Relaxed structures from a DFT study of Ga on As's site near the interface of Al2O3 on cation-terminated In0.5Ga0.5As(001)

They can include metastable forms and reference structures, such as a clean host or a free molecule. Learned potentials proposed many of the starting structures, and made any amorphous part.

A periodic cell (Al58As47Ga29H2In28O98, charge -1, net moment 1 μB), relaxed in r2SCAN:
262
Lattice="11.849 0 0 0 11.7451 0 0.4268 0.5867 31.418" pbc="T T T"
In 6.537 5.634 0.027
In 0.474 0.114 0.074
Ga 9.104 3.137 0.104
O 7.876 10.595 0.14
Ga 2.676 3.315 0.252
In 11.435 6.613 0.281
In 6.137 0.072 0.461
Ga 2.921 9.179 0.868
Ga 8.981 9.28 0.859
As 4.392 4.755 1.514
As 7.655 1.822 1.657
As 10.262 4.719 1.661
As 7.54 7.475 1.749
As 1.688 1.677 1.832
As 1.555 7.479 1.83
As 10.555 10.788 1.886
As 4.43 10.644 2.012
In 0.055 3.23 3.124
In 5.931 3.282 3.08
Ga 9.028 0.378 3.224
Ga 3.113 6.095 3.188
Ga 8.891 6.085 3.248
In 6.008 8.975 3.287
In 0.09 9.127 3.323
Ga 3.013 0.361 3.403
As 1.695 4.653 4.622
As 7.643 10.556 4.615
As 4.468 1.815 4.715
As 10.313 1.852 4.71
As 7.525 4.644 4.692
As 4.339 7.606 4.726
As 10.303 7.584 4.67
As 1.691 10.562 4.794
In 6.044 0.259 6.13
Ga 3.04 3.239 6.15
In 0.103 6.139 6.115
Ga 8.963 9.091 6.125
In 11.892 0.328 6.168
Ga 8.927 3.242 6.184
In 5.978 6.151 6.174
Ga 3.033 9.094 6.23
As 7.592 1.745 7.633
As 1.671 1.787 7.613
As 4.374 4.693 7.631
As 10.331 4.701 7.604
As 1.652 7.614 7.635
As 7.586 7.652 7.601
As 4.425 10.575 7.625
As 10.304 10.56 7.601
Ga 3.035 0.308 9.066
Ga 8.961 0.277 9.093
In 5.979 3.222 9.092
In 11.913 3.234 9.11
Ga 3.019 6.154 9.1
Ga 8.969 6.181 9.053
In 5.992 9.097 9.113
In 11.887 9.091 9.087
As 7.593 4.726 10.502
As 1.637 10.598 10.496
As 10.322 1.739 10.558
As 4.386 1.759 10.553
As 1.645 4.725 10.57
As 4.397 7.6 10.553
As 10.321 7.601 10.562
As 7.597 10.564 10.563
Ga 2.974 9.096 11.922
In 6.026 0.329 12.027
Ga 3.014 3.242 12.008
Ga 8.948 3.262 11.971
Ga 8.944 9.061 12.013
In 11.929 0.29 12.062
In 6.025 6.156 12.051
In 11.91 6.162 12.107
As 4.364 10.536 13.336
As 7.607 1.845 13.472
As 1.612 1.855 13.485
As 10.299 4.639 13.507
As 4.395 4.695 13.465
As 7.618 7.621 13.546
As 1.659 7.716 13.489
As 10.291 10.518 13.467
Ga 3.05 0.315 14.736
Ga 8.96 0.309 14.875
Ga 2.963 6.152 14.919
In 5.953 9.168 14.88
In 5.942 3.231 14.997
Ga 8.996 6.094 15.028
In 11.804 9.036 15.029
In 11.883 3.308 15.159
As 1.604 10.725 16.202
As 4.483 1.502 16.331
As 4.484 7.593 16.337
As 7.424 10.787 16.285
Ga 1.801 4.68 16.405
As 10.335 1.573 16.463
As 7.635 4.564 16.516
As 10.377 7.473 16.626
Ga 2.904 9.073 17.395
Ga 8.744 9.124 17.465
Ga 3.053 2.994 17.678
In 6.381 6.466 17.767
In 0.415 0.522 17.996
Ga 8.871 2.808 17.981
O 1.546 8.013 18.15
In 6.077 0.41 18.274
In 0.579 6.134 18.329
O 7.389 8.16 18.379
O 1.665 2.067 18.658
O 7.847 1.492 18.933
O 4.388 3.3 18.987
H 9.633 3.683 19.013
O 2.834 10.033 19.092
O 8.767 10.157 19.108
O 3.399 6.006 19.533
O 4.376 0.689 19.625
Al 1.386 8.989 19.584
Al 7.243 9.288 19.748
O 5.747 10.23 19.683
O 0.802 4.589 19.846
Al 4.619 4.827 19.796
O 6.096 5.839 19.785
O 11.533 9.32 19.846
O 11.675 11.746 19.935
Al 1.199 2.919 20.12
Al 10.216 10.62 20.108
Al 4.07 10.775 20.148
O 11.839 6.943 20.5
Al 4.417 2.239 20.589
Al 8.047 1.47 20.747
O 11.497 2.477 20.847
O 6.313 2.198 20.926
Al 3.142 6.816 21.007
O 2.304 8.321 20.952
O 9.606 0.48 21.114
O 2.655 2.91 21.135
O 7.238 8.206 21.193
Al 0.516 5.506 21.289
Al 11.048 8.329 21.34
O 4.806 4.034 21.398
Al 6.24 6.712 21.353
O 9.628 9.534 21.41
O 8.606 3.09 21.514
Al 11.459 0.809 21.603
O 3.224 10.619 21.809
Al 6.747 3.69 21.92
O 7.384 11.922 21.933
Al 10.335 3.275 21.959
O 2.186 5.675 22.04
O 4.598 6.937 21.996
O 4.349 1.193 22.192
O 11.002 4.899 22.255
O 1.275 0.913 22.391
O 6.975 5.442 22.362
Al 3.123 4.074 22.454
O 9.931 7.388 22.482
Al 8.531 8.551 22.492
O 0.373 9.045 22.534
Al 2.191 9.248 22.472
Al 6.029 1.092 22.615
Al 9.016 11.49 22.805
Al 2.908 12.111 22.819
O 10.899 11.439 23.028
O 11.043 2.34 23.29
O 6.563 2.701 23.377
Al 10.318 6.022 23.493
O 1.642 3.742 23.619
O 2.918 8.102 23.643
O 4.201 4.748 23.716
O 8.588 9.961 23.671
Al 1.059 2.057 23.791
Al 3.837 6.555 23.797
O 7.634 7.688 23.837
Al 11.839 10.222 23.821
O 8.874 1.157 23.965
Al 7.314 5.986 24.046
O 1.82 10.33 24.081
O 8.988 5.175 24.254
O 6.207 0.459 24.387
O 2.827 1.285 24.363
O 11.787 6.357 24.451
Al 7.37 1.773 24.611
Al 1.217 5.101 24.735
O 5.304 6.805 24.746
Al 10.346 1.677 24.913
Al 8.203 8.938 25.096
Al 2.43 8.979 25.104
O 12.124 1.438 25.245
O 11.05 9.553 25.244
Al 5.075 4.662 25.257
O 6.835 4.793 25.263
O 2.661 5.937 25.265
O 6.379 9.543 25.397
O 9.5 7.565 25.564
Al 8.566 4.139 25.722
Al 11.431 7.765 25.709
O 10.263 3.352 25.806
Al 3.722 1.464 25.884
Al 5.42 8.157 25.896
Al 6.106 11.224 25.859
O 4.657 3.029 25.978
O 7.857 2.518 26.08
O 1.272 8.309 26.222
O 3.754 8.756 26.23
O 9.778 0.495 26.291
O 1.062 4.299 26.321
O 4.601 11.805 26.547
O 8.613 9.699 26.697
Al 10.311 10.501 26.702
Al 0.772 1.041 26.851
O 4.56 5.36 26.921
Al 2.646 5.104 27.026
O 2.425 1.489 27.13
Al 11.449 3.659 27.103
Al 9.4 6.649 27.064
O 11.165 6.563 27.061
O 6.589 7.473 27.092
O 12.127 11.167 27.074
O 6.974 12.045 27.216
O 8.747 5.04 27.267
Al 8.485 1.273 27.379
Al 2.623 8.091 27.606
Al 4.883 3.661 27.747
O 11.58 2.062 27.883
O 1.942 6.448 27.994
Al 7.645 8.837 28.035
Al 5.62 6.332 28.139
O 3.13 3.809 28.22
O 10.836 9.45 28.219
O 4.183 7.557 28.424
O 6.068 9.711 28.444
Al 5.435 12.099 28.358
O 4.94 2.089 28.48
O 8.821 2.663 28.55
O 6.291 4.612 28.489
Al 12.131 6.202 28.459
O 8.879 7.463 28.472
Al 12.229 10.408 28.631
Al 8.035 4.217 28.731
O 11.768 4.491 28.698
O 1.977 9.517 28.7
Al 3.106 1.952 28.765
O 9.253 12.048 28.837
Al 10.581 1.404 29.239
O 3.73 11.898 29.15
Al 5.21 8.566 29.44
Al 10.002 8.474 29.467
O 8.446 9.501 29.523
O 11.448 7.184 29.686
O 11.767 11.765 29.73
O 6.205 7.117 29.753
Al 3.039 10.472 29.77
Al 8.085 11.157 29.798
O 6.53 12.024 29.838
O 1.739 2.127 29.922
Al 0.656 3.532 30.03
O 8.343 4.754 30.441
O 10.909 2.673 30.578
O 4.195 9.382 30.595
H 4.14 3.245 30.701
O 1.505 4.652 31.071
O 10.463 8.815 31.186
O 2.147 10.78 31.252

A periodic cell (Al58As47Ga29H2In28O98, charge -2), relaxed in r2SCAN:
262
Lattice="11.849 0 0 0 11.7451 0 0.4268 0.5867 31.418" pbc="T T T"
In 6.533 5.633 0.029
In 0.467 0.119 0.077
Ga 9.098 3.139 0.1
O 7.874 10.601 0.14
Ga 2.674 3.311 0.249
In 11.437 6.607 0.279
In 6.133 0.073 0.467
Ga 2.91 9.178 0.868
Ga 8.976 9.279 0.854
As 4.397 4.739 1.508
As 7.66 1.817 1.655
As 10.264 4.709 1.657
As 7.541 7.467 1.744
As 1.694 1.669 1.828
As 1.558 7.466 1.825
As 10.557 10.776 1.883
As 4.431 10.629 2.011
In 0.055 3.213 3.126
In 5.934 3.268 3.084
Ga 9.032 0.362 3.224
Ga 3.119 6.076 3.183
Ga 8.893 6.072 3.245
In 6.008 8.958 3.29
In 0.089 9.11 3.321
Ga 3.014 0.342 3.403
As 1.711 4.625 4.61
As 7.654 10.532 4.606
As 4.478 1.788 4.709
As 10.323 1.825 4.707
As 7.535 4.624 4.687
As 4.348 7.574 4.722
As 10.311 7.558 4.665
As 1.697 10.536 4.789
In 6.055 0.228 6.129
In 0.118 6.107 6.105
Ga 8.97 9.062 6.125
In 11.9 0.296 6.176
Ga 3.05 3.206 6.15
Ga 8.937 3.213 6.182
In 5.987 6.121 6.183
Ga 3.037 9.058 6.227
As 1.687 1.749 7.61
As 7.607 1.71 7.624
As 4.389 4.649 7.629
As 10.36 4.659 7.587
As 1.661 7.572 7.628
As 7.603 7.618 7.599
As 4.441 10.53 7.609
As 10.316 10.521 7.599
Ga 9.004 6.14 9.04
Ga 8.972 0.241 9.097
Ga 3.055 0.254 9.061
In 5.993 3.174 9.1
In 11.924 3.188 9.118
Ga 3.026 6.103 9.099
In 11.891 9.039 9.093
In 6 9.054 9.118
As 4.406 1.693 10.545
As 7.65 4.665 10.468
As 4.41 7.538 10.539
As 1.665 10.531 10.477
As 10.346 1.684 10.561
As 1.664 4.667 10.572
As 10.334 7.547 10.569
As 7.608 10.524 10.553
Ga 2.984 9.02 11.927
In 6.041 0.271 12.049
Ga 3.033 3.165 12.014
Ga 8.977 3.21 11.988
In 6.085 6.098 11.999
Ga 8.945 9.02 12.019
In 11.932 6.102 12.123
In 11.965 11.961 12.052
As 4.368 10.466 13.33
As 4.492 4.61 13.388
As 10.326 10.454 13.449
As 1.622 1.775 13.487
As 7.634 1.787 13.48
As 10.303 4.605 13.528
As 7.596 7.586 13.526
As 1.673 7.655 13.505
Ga 3.065 6.062 14.826
Ga 3.037 11.948 14.757
In 5.943 9.12 14.912
Ga 8.997 11.981 14.867
In 5.929 3.124 15.025
Ga 9.011 6.12 15.034
In 11.744 8.92 15.069
In 11.851 3.212 15.172
Ga 2.017 4.391 16.133
As 1.584 10.603 16.213
As 4.555 1.295 16.343
As 7.483 10.711 16.28
As 4.432 7.544 16.352
As 10.359 1.476 16.5
As 7.642 4.514 16.484
As 10.389 7.356 16.689
Ga 8.79 9.045 17.425
Ga 2.878 9.038 17.542
Ga 3.151 2.831 17.569
In 6.403 6.445 17.705
In 0.512 0.434 18.031
Ga 8.889 2.78 17.955
In 1.496 5.781 18.118
O 1.509 7.902 18.231
In 6.151 12.06 18.271
O 7.4 8.124 18.373
O 1.686 2.067 18.649
O 7.863 1.48 18.936
O 4.385 3.315 18.96
H 9.648 3.649 18.994
O 3.077 10.024 19.034
O 8.77 10.131 19.099
O 3.36 6.012 19.542
O 4.447 0.713 19.649
Al 7.281 9.27 19.721
O 5.855 10.285 19.721
Al 4.625 4.831 19.767
O 6.066 5.876 19.76
Al 0.961 8.415 19.768
O 0.829 4.652 19.866
O 11.3 9.259 19.879
O 11.685 11.697 19.961
Al 1.223 2.957 20.092
Al 10.156 10.665 20.107
Al 4.142 10.789 20.139
Al 4.443 2.263 20.563
Al 8.059 1.506 20.74
O 11.941 7.123 20.747
O 11.528 2.5 20.839
O 6.337 2.247 20.928
O 2.325 8.367 20.932
Al 3.175 6.87 21.03
O 9.623 0.541 21.101
O 2.668 2.939 21.122
O 7.247 8.218 21.199
Al 0.541 5.563 21.301
Al 6.252 6.724 21.327
O 4.813 4.079 21.38
O 8.624 3.135 21.508
Al 10.929 8.457 21.496
O 9.534 9.713 21.544
Al 11.479 0.819 21.574
O 3.273 10.665 21.827
Al 10.356 3.309 21.934
Al 6.779 3.722 21.916
O 7.399 11.961 21.933
O 4.626 6.974 21.994
O 2.226 5.713 22.051
O 4.364 1.273 22.203
O 10.983 4.964 22.213
O 1.281 0.938 22.39
Al 3.144 4.093 22.439
O 6.992 5.476 22.356
Al 2.2 9.317 22.44
O 9.85 7.466 22.533
O 0.365 9.17 22.542
Al 6.045 1.138 22.6
Al 8.432 8.628 22.554
Al 9.028 11.478 22.781
Al 2.933 12.168 22.8
O 10.903 11.515 23.064
O 11.053 2.419 23.299
O 6.585 2.744 23.378
Al 10.302 6.058 23.477
O 1.641 3.78 23.604
O 2.902 8.134 23.619
O 4.205 4.771 23.713
Al 1.055 2.094 23.778
Al 3.812 6.576 23.793
O 8.528 10.014 23.751
O 8.883 1.178 23.947
O 7.58 7.726 23.885
Al 11.87 10.321 23.863
Al 7.311 6.012 24.047
O 1.839 10.376 24.108
O 8.986 5.214 24.257
O 6.204 0.496 24.382
O 2.828 1.33 24.355
O 11.773 6.393 24.433
Al 7.386 1.792 24.596
Al 1.204 5.128 24.722
O 5.268 6.821 24.761
Al 10.348 1.696 24.885
Al 2.426 8.999 25.09
Al 8.175 8.968 25.147
O 12.125 1.452 25.232
O 11.046 9.594 25.246
Al 5.072 4.7 25.255
O 6.833 4.827 25.268
O 2.646 5.962 25.256
O 6.356 9.573 25.433
O 9.488 7.604 25.58
Al 8.563 4.16 25.719
Al 11.419 7.802 25.705
O 10.256 3.371 25.804
Al 3.719 1.497 25.874
Al 5.406 8.175 25.904
Al 6.097 11.264 25.852
O 4.651 3.063 25.977
O 7.851 2.539 26.073
O 1.264 8.331 26.212
O 3.74 8.776 26.227
O 9.774 0.518 26.286
O 1.052 4.323 26.309
O 4.596 11.84 26.546
O 8.605 9.725 26.734
Al 10.301 10.528 26.708
Al 0.769 1.062 26.84
O 4.548 5.385 26.924
Al 2.638 5.124 27.017
O 2.421 1.512 27.124
Al 11.442 3.675 27.096
O 11.161 6.584 27.051
Al 9.396 6.669 27.067
O 6.586 7.491 27.095
O 12.121 11.191 27.076
O 6.967 12.07 27.218
O 8.744 5.059 27.266
Al 8.481 1.295 27.37
Al 2.616 8.113 27.597
Al 4.873 3.684 27.742
O 11.577 2.078 27.876
O 1.937 6.469 27.985
Al 5.614 6.35 28.139
Al 7.642 8.849 28.059
O 3.117 3.829 28.213
O 10.84 9.461 28.218
Al 12.127 6.218 28.448
O 4.179 7.579 28.419
Al 5.434 12.13 28.358
O 4.932 2.114 28.481
O 8.812 2.679 28.543
O 6.285 4.63 28.482
O 8.878 7.473 28.483
O 6.076 9.722 28.473
Al 12.229 10.424 28.627
Al 8.029 4.232 28.726
O 11.767 4.507 28.691
O 1.976 9.537 28.694
Al 3.099 1.971 28.761
O 9.251 12.062 28.831
O 3.73 11.915 29.149
Al 10.584 1.412 29.232
Al 5.204 8.575 29.448
Al 10.009 8.485 29.47
O 8.457 9.513 29.538
O 11.451 7.193 29.681
O 11.764 11.776 29.728
O 6.195 7.124 29.757
Al 3.039 10.487 29.769
Al 8.083 11.172 29.797
O 6.53 12.047 29.838
O 1.731 2.137 29.914
Al 0.652 3.543 30.023
O 8.337 4.76 30.437
O 10.905 2.682 30.568
O 4.186 9.391 30.595
H 4.127 3.241 30.687
O 1.505 4.657 31.068
O 10.469 8.816 31.188
O 2.143 10.787 31.248

A periodic cell (Al58As47Ga29H2In28O98), relaxed in HSE06:
262
Lattice="11.849 0 0 0 11.7451 0 0.4268 0.5867 31.418" pbc="T T T"
In 6.495 5.664 0.032
In 0.491 0.12 0.09
Ga 9.067 3.156 0.084
Ga 2.664 3.326 0.248
O 7.852 10.602 0.151
In 11.407 6.623 0.283
In 6.124 0.069 0.488
Ga 2.905 9.173 0.84
Ga 8.955 9.284 0.857
As 4.392 4.744 1.515
As 7.643 1.825 1.655
As 10.248 4.716 1.651
As 1.686 1.682 1.834
As 1.538 7.479 1.817
As 7.521 7.471 1.753
As 10.552 10.782 1.874
As 4.417 10.622 2.011
In 11.884 3.222 3.11
In 5.926 3.274 3.077
Ga 9.023 0.374 3.208
Ga 3.1 6.089 3.169
Ga 8.881 6.074 3.241
In 5.99 8.96 3.285
In 0.08 9.12 3.31
Ga 3.005 0.344 3.398
As 1.685 4.638 4.595
As 7.639 10.538 4.591
As 4.47 1.797 4.702
As 10.314 1.835 4.7
As 7.518 4.629 4.687
As 4.334 7.581 4.719
As 10.303 7.57 4.656
As 1.679 10.543 4.788
In 6.047 0.235 6.099
Ga 3.03 3.221 6.12
In 0.102 6.118 6.085
Ga 8.956 9.073 6.103
In 11.883 0.305 6.153
Ga 8.922 3.22 6.169
In 5.971 6.129 6.162
Ga 3.024 9.065 6.214
As 7.588 1.71 7.614
As 1.662 1.769 7.588
As 4.372 4.659 7.612
As 10.345 4.675 7.578
As 1.644 7.574 7.62
As 7.581 7.628 7.582
As 4.435 10.547 7.592
As 10.301 10.534 7.586
Ga 3.042 0.283 9.009
Ga 8.977 6.151 9.012
Ga 8.956 0.245 9.076
In 5.964 3.173 9.056
In 11.904 3.203 9.087
Ga 3.014 6.109 9.079
In 11.874 9.049 9.053
In 5.987 9.067 9.084
As 7.601 4.668 10.437
As 1.645 10.568 10.423
As 4.39 1.703 10.534
As 10.327 1.703 10.546
As 4.399 7.56 10.521
As 10.32 7.56 10.542
As 7.58 10.534 10.547
As 1.647 4.666 10.565
Ga 8.927 3.219 11.936
Ga 2.972 9.08 11.852
In 11.96 0.234 11.995
In 6.015 0.282 12.025
Ga 3.015 3.166 11.989
In 6.059 6.108 11.96
Ga 8.931 9.027 11.976
In 11.916 6.119 12.071
As 4.356 10.471 13.33
As 4.463 4.619 13.387
As 1.633 7.742 13.419
As 10.335 10.473 13.398
As 1.645 1.734 13.498
As 7.584 1.812 13.478
As 10.275 4.604 13.466
As 7.601 7.558 13.489
Ga 3.062 6.178 14.681
In 5.902 9.032 14.836
Ga 3.001 11.876 14.8
Ga 8.989 11.985 14.779
In 11.726 3.05 15.024
In 5.967 3.243 15.031
Ga 9.024 6.122 14.995
In 11.725 8.962 15.027
Ga 1.511 4.787 15.86
As 7.567 10.559 16.134
As 4.624 1.312 16.302
As 4.426 7.487 16.331
As 1.552 10.575 16.297
As 10.282 1.466 16.499
As 7.666 4.569 16.517
As 10.448 7.319 16.642
Ga 2.881 8.952 17.548
Ga 8.827 8.981 17.47
In 6.403 6.469 17.755
In 0.37 0.434 18.029
Ga 8.889 2.841 17.984
In 6.465 11.94 18.052
Ga 3.443 1.926 18.236
In 1.815 5.616 18.227
O 1.559 7.753 18.247
O 7.353 8.185 18.402
O 1.636 2.037 18.688
O 7.881 1.507 18.94
H 9.692 3.687 19.007
O 3.331 9.936 18.958
O 4.385 3.298 19.067
O 8.778 10.162 19.064
O 3.429 5.976 19.599
O 4.094 0.842 19.667
Al 0.888 8.282 19.735
Al 7.277 9.352 19.749
O 5.947 10.547 19.702
O 6.097 5.858 19.792
O 0.874 4.625 19.88
Al 4.687 4.794 19.862
O 11.299 9.23 19.853
O 11.663 11.689 19.968
Al 10.157 10.65 20.124
Al 4.148 10.857 20.118
Al 1.223 2.93 20.168
O 11.872 7.068 20.738
Al 8.038 1.484 20.766
Al 4.451 2.287 20.762
O 11.507 2.498 20.848
O 2.275 8.336 20.874
O 6.32 2.216 20.961
O 9.605 0.527 21.103
Al 3.166 6.872 21.071
O 2.669 2.946 21.201
O 7.193 8.271 21.199
Al 0.513 5.533 21.316
Al 6.26 6.735 21.359
O 8.607 3.117 21.518
O 4.827 4.053 21.47
Al 10.905 8.434 21.491
O 9.513 9.665 21.498
Al 11.46 0.819 21.601
O 3.25 10.647 21.765
Al 10.336 3.294 21.963
Al 6.805 3.699 21.968
O 2.195 5.711 22.047
O 4.627 6.967 21.996
O 7.407 11.95 21.969
O 4.388 1.16 22.247
O 10.96 4.947 22.229
O 1.278 0.943 22.392
O 6.993 5.471 22.372
Al 2.176 9.304 22.378
Al 3.095 4.127 22.514
O 9.825 7.452 22.524
O 0.35 9.145 22.527
Al 8.421 8.628 22.555
Al 6.064 1.087 22.686
Al 9.028 11.497 22.814
Al 2.898 12.096 22.847
O 10.899 11.485 23.026
O 11.051 2.392 23.3
O 6.591 2.711 23.409
Al 10.282 6.065 23.494
O 1.613 3.797 23.635
O 2.887 8.139 23.57
O 8.547 10.009 23.735
Al 1.059 2.093 23.794
O 4.18 4.799 23.75
Al 11.867 10.309 23.84
Al 3.804 6.599 23.852
O 7.571 7.737 23.877
O 8.904 1.183 23.97
O 1.859 10.403 24.027
Al 7.296 6.028 24.069
O 8.968 5.224 24.27
O 6.245 0.479 24.431
O 2.822 1.334 24.364
O 11.756 6.406 24.43
Al 7.411 1.785 24.639
Al 1.182 5.157 24.752
O 5.275 6.855 24.77
Al 10.346 1.731 24.934
Al 2.43 9.018 25.041
Al 8.179 8.982 25.146
O 12.121 1.473 25.245
O 11.055 9.619 25.237
Al 5.068 4.696 25.278
O 6.821 4.832 25.272
O 2.623 6.006 25.258
O 6.372 9.59 25.445
O 9.489 7.623 25.568
Al 8.562 4.186 25.744
Al 11.416 7.828 25.701
O 10.268 3.41 25.815
Al 3.713 1.511 25.899
Al 5.412 8.203 25.925
Al 6.115 11.267 25.916
O 4.642 3.074 25.992
O 7.875 2.563 26.084
O 1.269 8.367 26.167
O 3.738 8.816 26.176
O 9.774 0.553 26.319
O 1.049 4.358 26.331
O 4.607 11.871 26.567
O 8.619 9.753 26.719
Al 10.309 10.558 26.711
Al 0.764 1.093 26.858
O 4.534 5.404 26.916
Al 2.631 5.157 27.035
O 2.416 1.535 27.138
Al 11.442 3.71 27.122
O 11.161 6.625 27.053
Al 9.396 6.706 27.07
O 6.606 7.508 27.09
O 12.118 11.221 27.071
O 8.736 5.103 27.274
O 6.976 12.109 27.256
Al 8.487 1.341 27.417
Al 2.618 8.155 27.559
Al 4.856 3.714 27.757
O 11.573 2.11 27.889
O 1.935 6.519 27.975
Al 5.615 6.378 28.127
Al 7.657 8.885 28.053
O 3.107 3.862 28.222
O 10.847 9.495 28.215
O 4.193 7.625 28.353
Al 5.433 12.183 28.387
O 4.919 2.155 28.504
O 6.265 4.669 28.476
Al 12.129 6.258 28.452
O 8.883 7.513 28.483
O 6.088 9.74 28.452
O 8.759 2.735 28.551
Al 0.394 10.447 28.616
Al 8.002 4.282 28.736
O 11.771 4.547 28.703
O 1.99 9.573 28.659
Al 3.09 2.003 28.778
O 9.257 12.126 28.877
O 3.73 11.95 29.157
Al 10.632 1.411 29.263
Al 5.203 8.6 29.417
Al 10.013 8.521 29.468
O 8.47 9.562 29.519
O 11.464 7.237 29.684
O 11.795 11.789 29.731
O 6.163 7.141 29.755
Al 3.045 10.512 29.75
Al 8.079 11.21 29.807
O 1.717 2.163 29.922
O 6.521 12.07 29.86
Al 0.642 3.571 30.039
O 8.3 4.797 30.452
O 10.893 2.711 30.567
O 4.18 9.402 30.566
H 4.119 3.251 30.687
O 1.497 4.672 31.085
O 10.441 8.815 31.196
O 2.147 10.793 31.23
